Relaxed structures from a DFT study of WF6 adsorbed on Pt(111), with a quarter layer of O in fcc hollows (2×2)

They can include metastable forms and reference structures, such as a clean host or a free molecule. Learned potentials proposed many of the starting structures, and made any amorphous part.

A slab (F6O4Pt64W), relaxed in r2SCAN+rVV10 with the first 32 atoms held:
75
Lattice="11.1024 0 0 -5.5512 9.615 0 0 0 29" pbc="T T F"
Pt 0 1.603 5
Pt 2.776 1.603 5
Pt 5.551 1.603 5
Pt 8.327 1.603 5
Pt -1.388 4.006 5
Pt 1.388 4.006 5
Pt 4.163 4.006 5
Pt 6.939 4.006 5
Pt -2.776 6.41 5
Pt 0 6.41 5
Pt 2.776 6.41 5
Pt 5.551 6.41 5
Pt -4.163 8.814 5
Pt -1.388 8.814 5
Pt 1.388 8.814 5
Pt 4.163 8.814 5
Pt 1.388 0.801 7.266
Pt 4.163 0.801 7.266
Pt 6.939 0.801 7.266
Pt 9.715 0.801 7.266
Pt 0 3.205 7.266
Pt 2.776 3.205 7.266
Pt 5.551 3.205 7.266
Pt 8.327 3.205 7.266
Pt -1.388 5.609 7.266
Pt 1.388 5.609 7.266
Pt 4.163 5.609 7.266
Pt 6.939 5.609 7.266
Pt -2.776 8.012 7.266
Pt 0 8.012 7.266
Pt 2.776 8.012 7.266
Pt 5.551 8.012 7.266
Pt -1.345 2.374 9.501
Pt 4.206 2.376 9.502
Pt -2.743 4.785 9.508
Pt 0.046 4.782 9.498
Pt 2.81 4.788 9.512
Pt 5.596 4.785 9.502
Pt -4.125 7.184 9.498
Pt 1.433 7.184 9.498
Pt -5.519 9.596 9.511
Pt -2.733 9.595 9.497
Pt 0.036 9.598 9.508
Pt 2.823 9.593 9.501
Pt 1.434 2.378 9.619
Pt 6.984 2.378 9.619
Pt -1.343 7.185 9.608
Pt 4.208 7.184 9.62
Pt -1.325 3.97 11.734
Pt 4.226 3.97 11.738
Pt -4.102 8.778 11.734
Pt 1.451 8.777 11.734
Pt -2.669 6.408 11.85
Pt 0.008 6.405 11.835
Pt -1.333 8.722 11.849
Pt 0.11 1.602 11.873
Pt 2.783 1.598 11.856
Pt 5.662 1.602 11.874
Pt 8.334 1.598 11.855
Pt 1.443 3.912 11.874
Pt 6.995 3.911 11.875
Pt 2.885 6.409 11.874
Pt 5.558 6.406 11.856
Pt 4.219 8.718 11.874
O 4.222 0.76 12.998
O 9.774 0.767 13
O 1.44 5.579 12.999
O 7.004 5.578 12.999
F -1.387 5.728 14.835
F -2.692 7.979 14.81
F -0.089 7.979 14.831
W -1.399 7.236 15.895
F -2.709 6.491 16.944
F -1.409 8.748 16.939
F -0.108 6.494 16.97

A slab (F6O4Pt64W), relaxed in r2SCAN+rVV10 with the first 32 atoms held:
75
Lattice="11.1024 0 0 -5.5512 9.615 0 0 0 29" pbc="T T F"
Pt 0 1.603 5
Pt 2.776 1.603 5
Pt 5.551 1.603 5
Pt 8.327 1.603 5
Pt -1.388 4.006 5
Pt 1.388 4.006 5
Pt 4.163 4.006 5
Pt 6.939 4.006 5
Pt -2.776 6.41 5
Pt 0 6.41 5
Pt 2.776 6.41 5
Pt 5.551 6.41 5
Pt -4.163 8.814 5
Pt -1.388 8.814 5
Pt 1.388 8.814 5
Pt 4.163 8.814 5
Pt 1.388 0.801 7.266
Pt 4.163 0.801 7.266
Pt 6.939 0.801 7.266
Pt 9.715 0.801 7.266
Pt 0 3.205 7.266
Pt 2.776 3.205 7.266
Pt 5.551 3.205 7.266
Pt 8.327 3.205 7.266
Pt -1.388 5.609 7.266
Pt 1.388 5.609 7.266
Pt 4.163 5.609 7.266
Pt 6.939 5.609 7.266
Pt -2.776 8.012 7.266
Pt 0 8.012 7.266
Pt 2.776 8.012 7.266
Pt 5.551 8.012 7.266
Pt -1.343 2.375 9.502
Pt 4.208 2.372 9.501
Pt -2.739 4.786 9.512
Pt 0.047 4.783 9.502
Pt 2.81 4.784 9.509
Pt 5.6 4.78 9.496
Pt -4.115 7.183 9.497
Pt 1.429 7.183 9.498
Pt -5.514 9.596 9.509
Pt -2.726 9.592 9.501
Pt 0.035 9.595 9.512
Pt 2.821 9.593 9.498
Pt 1.435 2.377 9.619
Pt 6.988 2.376 9.619
Pt -1.34 7.183 9.619
Pt 4.21 7.184 9.609
Pt -1.321 3.968 11.737
Pt 4.23 3.967 11.734
Pt -4.096 8.776 11.734
Pt 1.454 8.775 11.735
Pt 5.565 6.402 11.827
Pt 0.113 1.6 11.875
Pt 2.785 1.597 11.855
Pt 5.665 1.6 11.874
Pt 8.338 1.595 11.856
Pt 1.447 3.909 11.875
Pt 6.998 3.908 11.874
Pt -2.661 6.408 11.874
Pt 0.012 6.404 11.856
Pt 2.887 6.406 11.855
Pt -1.328 8.716 11.874
Pt 4.222 8.719 11.854
O 4.225 0.765 13
O 9.778 0.758 13
O 1.456 5.575 13
O 6.996 5.576 12.996
F 4.417 5.569 14.8
F 5.725 7.831 14.794
F 3.13 7.822 14.885
W 4.467 7.052 15.895
F 5.811 6.278 16.878
F 3.207 6.285 16.989
F 4.506 8.532 16.983

A slab (F6O4Pt64W), relaxed in r2SCAN+rVV10 with the first 32 atoms held:
75
Lattice="11.1024 0 0 -5.5512 9.615 0 0 0 29" pbc="T T F"
Pt 0 1.603 5
Pt 2.776 1.603 5
Pt 5.551 1.603 5
Pt 8.327 1.603 5
Pt -1.388 4.006 5
Pt 1.388 4.006 5
Pt 4.163 4.006 5
Pt 6.939 4.006 5
Pt -2.776 6.41 5
Pt 0 6.41 5
Pt 2.776 6.41 5
Pt 5.551 6.41 5
Pt -4.163 8.814 5
Pt -1.388 8.814 5
Pt 1.388 8.814 5
Pt 4.163 8.814 5
Pt 1.388 0.801 7.266
Pt 4.163 0.801 7.266
Pt 6.939 0.801 7.266
Pt 9.715 0.801 7.266
Pt 0 3.205 7.266
Pt 2.776 3.205 7.266
Pt 5.551 3.205 7.266
Pt 8.327 3.205 7.266
Pt -1.388 5.609 7.266
Pt 1.388 5.609 7.266
Pt 4.163 5.609 7.266
Pt 6.939 5.609 7.266
Pt -2.776 8.012 7.266
Pt 0 8.012 7.266
Pt 2.776 8.012 7.266
Pt 5.551 8.012 7.266
Pt -1.347 2.375 9.503
Pt 4.206 2.374 9.501
Pt -2.743 4.787 9.511
Pt 0.044 4.784 9.49
Pt 2.81 4.788 9.5
Pt 5.598 4.785 9.501
Pt -4.124 7.185 9.499
Pt 1.43 7.184 9.491
Pt -5.519 9.596 9.511
Pt -2.734 9.593 9.499
Pt 0.033 9.597 9.511
Pt 2.821 9.594 9.502
Pt 1.432 2.368 9.617
Pt 6.984 2.377 9.621
Pt -1.354 7.191 9.616
Pt 4.216 7.191 9.618
Pt -1.323 3.972 11.736
Pt 4.223 3.971 11.732
Pt -4.104 8.779 11.739
Pt 1.45 8.774 11.736
Pt 1.443 3.896 11.82
Pt -0.012 6.416 11.803
Pt 2.897 6.415 11.823
Pt 0.106 1.597 11.879
Pt 2.787 1.591 11.856
Pt 5.662 1.602 11.877
Pt 8.334 1.598 11.862
Pt 6.994 3.91 11.877
Pt -2.676 6.41 11.872
Pt 5.566 6.405 11.857
Pt -1.338 8.727 11.871
Pt 4.22 8.724 11.879
O 4.223 0.767 13.003
O 9.775 0.766 13.004
O 1.441 5.576 13
O 6.998 5.573 13.003
F -0.318 5.085 14.671
F 0.743 7.248 14.689
F 2.062 3.929 14.777
F 3.111 6.085 14.799
W 1.376 5.591 15.283
F 0.813 4.569 16.716
F 1.82 6.639 16.738

A slab (F6O4Pt64W), relaxed in rev-vdW-DF2 with the first 32 atoms held:
75
Lattice="11.1835 0 0 -5.5917 9.6852 0 0 0 29.2117" pbc="T T F"
Pt 0 1.615 5.037
Pt 2.796 1.615 5.037
Pt 5.591 1.615 5.037
Pt 8.388 1.615 5.037
Pt -1.398 4.035 5.037
Pt 1.398 4.035 5.037
Pt 4.193 4.035 5.037
Pt 6.99 4.035 5.037
Pt -2.796 6.457 5.037
Pt 0 6.457 5.037
Pt 2.796 6.457 5.037
Pt 5.592 6.457 5.037
Pt -4.193 8.878 5.037
Pt -1.398 8.878 5.037
Pt 1.398 8.878 5.037
Pt 4.193 8.878 5.037
Pt 1.398 0.807 7.319
Pt 4.193 0.807 7.319
Pt 6.99 0.807 7.319
Pt 9.786 0.807 7.319
Pt 0 3.228 7.319
Pt 2.796 3.228 7.319
Pt 5.592 3.228 7.319
Pt 8.388 3.228 7.319
Pt -1.398 5.65 7.319
Pt 1.398 5.65 7.319
Pt 4.193 5.65 7.319
Pt 6.99 5.65 7.319
Pt -2.796 8.07 7.319
Pt 0 8.07 7.319
Pt 2.796 8.07 7.319
Pt 5.592 8.07 7.319
Pt -1.364 2.396 9.568
Pt 4.228 2.398 9.568
Pt -2.771 4.825 9.575
Pt 0.038 4.823 9.565
Pt 2.822 4.827 9.579
Pt 5.629 4.825 9.568
Pt -4.163 7.241 9.565
Pt 1.434 7.241 9.565
Pt -5.567 9.671 9.578
Pt -2.76 9.67 9.565
Pt 0.027 9.672 9.575
Pt 2.834 9.668 9.568
Pt 1.434 2.401 9.687
Pt 7.025 2.401 9.687
Pt -1.362 7.243 9.679
Pt 4.23 7.242 9.688
Pt -1.347 4.006 11.814
Pt 4.245 4.006 11.817
Pt -4.143 8.849 11.814
Pt 1.449 8.849 11.814
Pt 2.793 1.615 11.937
Pt 8.384 1.616 11.936
Pt -2.701 6.461 11.935
Pt -0.001 6.457 11.92
Pt 5.589 6.458 11.937
Pt -1.354 8.793 11.935
Pt 0.098 1.619 11.952
Pt 5.689 1.619 11.953
Pt 1.442 3.949 11.953
Pt 7.034 3.949 11.953
Pt 2.893 6.462 11.953
Pt 4.238 8.791 11.952
O 4.243 0.774 13.095
O 9.835 0.779 13.096
O 1.442 5.624 13.095
O 7.043 5.624 13.095
F -1.344 5.727 15.081
F -2.654 7.995 15.085
F -0.034 7.995 15.077
W -1.341 7.239 16.158
F -2.649 6.481 17.227
F -0.026 6.482 17.22
F -1.337 8.754 17.223

A slab (F6O4Pt64W), relaxed in vdW-DF2 with the first 32 atoms held:
75
Lattice="11.6431 0 0 -5.8215 10.0832 0 0 0 30.4123" pbc="T T F"
Pt 0 1.681 5.244
Pt 2.911 1.681 5.244
Pt 5.821 1.681 5.244
Pt 8.732 1.681 5.244
Pt -1.456 4.201 5.244
Pt 1.456 4.201 5.244
Pt 4.366 4.201 5.244
Pt 7.277 4.201 5.244
Pt -2.911 6.722 5.244
Pt 0 6.722 5.244
Pt 2.911 6.722 5.244
Pt 5.821 6.722 5.244
Pt -4.366 9.243 5.244
Pt -1.456 9.243 5.244
Pt 1.456 9.243 5.244
Pt 4.366 9.243 5.244
Pt 1.456 0.84 7.62
Pt 4.366 0.84 7.62
Pt 7.277 0.84 7.62
Pt 10.188 0.84 7.62
Pt 0 3.361 7.62
Pt 2.911 3.361 7.62
Pt 5.821 3.361 7.62
Pt 8.732 3.361 7.62
Pt -1.456 5.882 7.62
Pt 1.456 5.882 7.62
Pt 4.366 5.882 7.62
Pt 7.277 5.882 7.62
Pt -2.911 8.402 7.62
Pt 0 8.402 7.62
Pt 2.911 8.402 7.62
Pt 5.821 8.402 7.62
Pt -1.411 2.485 9.96
Pt 4.41 2.488 9.962
Pt -2.879 5.018 9.97
Pt 0.052 5.015 9.956
Pt 2.945 5.022 9.976
Pt 5.871 5.019 9.962
Pt -4.327 7.53 9.957
Pt 1.504 7.53 9.956
Pt -5.79 10.065 9.975
Pt -2.864 10.065 9.956
Pt 0.036 10.067 9.97
Pt 2.963 10.062 9.96
Pt 1.506 2.493 10.078
Pt 7.325 2.493 10.078
Pt -1.407 7.534 10.063
Pt 4.415 7.532 10.078
Pt -1.379 4.154 12.29
Pt 4.443 4.156 12.296
Pt -4.292 9.2 12.291
Pt 1.534 9.2 12.29
Pt -2.76 6.731 12.449
Pt -0.013 6.729 12.43
Pt 0.157 1.692 12.482
Pt 2.894 1.689 12.468
Pt 5.978 1.691 12.484
Pt 8.715 1.69 12.466
Pt 1.523 4.06 12.484
Pt 7.345 4.06 12.484
Pt 3.066 6.734 12.484
Pt 5.805 6.731 12.468
Pt -1.388 9.107 12.451
Pt 4.434 9.101 12.483
O 4.438 0.79 13.524
O 10.259 0.799 13.527
O 1.518 5.845 13.523
O 7.356 5.844 13.524
F -1.355 5.939 15.604
F -2.685 8.239 15.628
F -0.029 8.242 15.613
W -1.35 7.465 16.717
F -2.677 6.685 17.797
F -0.008 6.688 17.782
F -1.345 8.998 17.807
